Computed values

Formula, Case, Functional, d_min(Mn-Rh) [Å], Bader-analysis charge state of the manganese solute (negative = electrons gained) [e], Solute-induced expansion normal to the boundary (relative to the clean boundary) [Å], Mn impurity moment [μ_B]
Mn at the Σ7 (321)[-111] symmetric tilt grain boundary in fcc Rh, "substituting for Rh, 3.7 solute atoms per nm²", DFT-r2SCAN, 2.67, 0.90, 0.00, 3.73